DFT results

| Formula | Symmetry | Theory | Result |
|---|---|---|---|
| Sr2Ag3Al5 | Ibam | r2SCAN | nearest-neighbour bond length d(Ag–Al) 2.65 angstrom; nearest-neighbour bond length d(Sr–Ag) 3.36 angstrom |
| tetragonal Cu$_2$NdPrO$_2$S$_2$ | P4mm | r2SCAN | nearest-neighbour bond length d(Nd–O) 2.32 angstrom; nearest-neighbour bond length d(Pr–O) 2.34 angstrom; nearest-neighbour bond length d(Cu–S) 2.40 angstrom |
| triclinic C$_4$H$_{14}$N$_{16}$O$_2$ | P-1 | r2SCAN+rVV10 | nearest-neighbour bond length d(H–N) 1.01 angstrom; nearest-neighbour bond length d(O–N) 1.28 angstrom; nearest-neighbour bond length d(C–N) 1.32 angstrom; distance between nearest nitrogen atoms 1.33 angstrom |
| Cs3NaNp2S6 | C2/m | r2SCAN+rVV10 | nearest-neighbour bond length d(Np–S) 2.72 angstrom; nearest-neighbour bond length d(Na–S) 2.93 angstrom; nearest-neighbour bond length d(Cs–S) 3.37 angstrom |